DFT results

Calculations on the band of the symmetric Si-Cl stretch of Cl bonded to Si (mixed with the skeletal bend at Si bonded to C, two Cl and N; one mode per cell) at the reacting site after the step N-H* + Si(nPr)Cl3 → N-Si(nPr)Cl2* + HCl on β-Si3N4(0001) with 6.0 NH2 and 6.0 NH per nm² (1.5 nm² cell) with rev-vdW-DF2 (remark: such values missed their lab check in r2SCAN+rVV10; the product may have lower forms; less sure, as it couples to atoms that were held) yield a wave number (harmonic) of 469 cm⁻¹.
With r2SCAN, we obtain for a Ga atom (bonded to 4 O; 3.95 Å from the defect) at interstitial H (charge -1; as a hydroxyl; nearest metals Zn at 2.6 Å, In at 2.6 Å, In at 2.7 Å, Ga at 3.0 Å and Ga at 3.1 Å) in amorphous In-Ga-Zn oxide (In:Ga:Zn = 1:3:2) (remark: such values missed their lab check; a learned potential made the glass; metals trap two of the electrons, and in HSE06 such forms are almost never as stable as charge +1) a quadrupole interaction constant C_Q of the ⁷¹Ga nucleus of -23.6 MHz and a quadrupolar asymmetry parameter η_Q of 0.41.
Calculations on oxygen-doped P6₃mc GaN with 2.08% substitution on the nitrogen sublattice (9.2×10²⁰ dopant atoms/cm³) (neutral dopants arranged periodically, fixed undoped r2SCAN cell, without spin-orbit interaction) with HSE06 on r2SCAN geometries (remark: this method missed its lab check) yield a Fermi level relative to the valence band maximum of 4.164 eV, a blue shift of the absorption edge of 1.133 eV, an electron effective mass from the plasma frequency of 0.405 m_0 and a plasma energy E_p without background dielectric screening of 1.76 eV.
Calculations on an added Ge atom in a-TiN (inserted into the largest voids, then relaxed, average over sites) with PBEsol on r2SCAN geometries (remark: not checked against measurements; a learned potential made the glass; the glass settled further at some sites) yield a dissolution energy relative to bulk Ge of 0.93 eV.
Calculations on the activated complex in the gas-phase reaction between Al(CH3)3 and cyclic CH2SiH2CH2SiH2 yielding Al(CH2SiH2CH2SiH2CH3)(CH3)2 (singlet path; second reactant: a molecular model of a carbosilane ring of two Si; surface modeled: a low-k organosilicate) with ωB97X-D3(BJ) yield an Al-C distance (breaking bond) of 2.09 Å, an Al–C Mayer BO (bond being broken) of 0.60, a Si-C distance (breaking bond) of 2.17 Å, a Si–C Mayer BO (bond being broken) of 0.55, an Al-C distance (forming bond) of 2.10 Å and a Mayer bond order of the forming Al-C bond of 0.56.
Calculations on the splitting of SiCl3N(CH3)2* into N(CH3)2* and SiCl3* on the C54-TiSi2(111) surface with silicon as the outermost layer with harmonic transition-state theory on rev-vdW-DF2 (remark: this method missed its lab check on barriers; only an estimate, as no saddle converged) yield a log10 of the forward rate constant in s⁻¹ at 200 °C of -1.1, a log10 of the forward rate constant in s⁻¹ at 300 °C of 1.2, a log10 of the forward rate constant in s⁻¹ at 400 °C of 2.8, a common logarithm of the rate constant of the back reaction in s⁻¹ per site, at 300 °C and unit coverages of -3.3 and a log10 of the reaction probability per incident gas molecule at 300 °C of -11.0.
With rev-vdW-DF2, we obtain for a single W_Si defect 4.4 Å beneath the Si-terminated t-WSi2(112) surface (remark: this method missed its lab check on pure metals) a W-for-Si substitution energy vs. solid tungsten and silicon of 2.30 eV.
With transition-state theory on RPBE//r2SCAN+rVV10, we obtain for the etch step (*Si)GeBr3 + HCl(g) → *SiH + GeBr3Cl(g) (HCl breaking the last Ge-Si back bond) on Si(111), with one H on each top Si atom (1.15 nm² cell) (remark: r2SCAN+rVV10 missed its lab check on barriers) a log₁₀[r(1 Torr, 25 °C)/s⁻¹] for reaction from the gas phase (r per free site) of -39.0, a log₁₀[r(1 Torr, 250 °C)/s⁻¹] for reaction from the gas phase (r per free site) of -21.1 and a log₁₀[r(1 Torr, 600 °C)/s⁻¹] for reaction from the gas phase (r per free site) of -11.3.
With r2SCAN-D4//ωB97X-D3(BJ), we obtain for the gas-phase dissociative electron attachment e⁻ + Ru(CO)(PMe3) → Ru(CO)⁻ + PMe3 (remark: not checked against measurements; a ground state's spin is unsure) a thermochemical reaction threshold ΔE(0 K) of 0.74 eV.
With BEEF-vdW on rescaled rev-vdW-DF2 geometries, we obtain for a single Al dopant replacing a host atom 2.2 Å under the Nb(110) surface (remark: the same calculation in rev-vdW-DF2 missed its lab check on pure metals) an Al-for-Nb substitution energy vs. solid aluminum and niobium of -0.44 eV and an energy of the impurity at this site relative to the same kind of site 4.6 Å deep (negative means more stable here) of 0.26 eV.
Calculations on gaseous Sn(SiMe3)Cl3 (name: trichloro(trimethylsilyl)tin) with ωB97X-D3(BJ) yield a distance between Sn and Si of 2.542 Å, a distance from central Sn to ligand Cl of 2.317 Å, a θ(Cl–Sn–Cl) of 105 ° and a θ_Cl-Sn-Si of 114 °.
With DD-PBE0 on HSE06 geometries, we obtain for Sn on Si's site next to a vacancy of O in alpha-quartz SiO2 in P3221 (charge +1, spin 1/2, about C1 symmetry, nucleus: Sn with 3 O at 1.93 to 1.95 Å, part of the defect and with the most spin) (remark: this charge is never the stable one; the isotropic part lacks core polarization) a ¹¹⁹Sn isotropic hyperfine parameter of -13483 MHz and an anisotropic part (A∥ − a)/2 of the ¹¹⁹Sn hyperfine interaction of -376 MHz.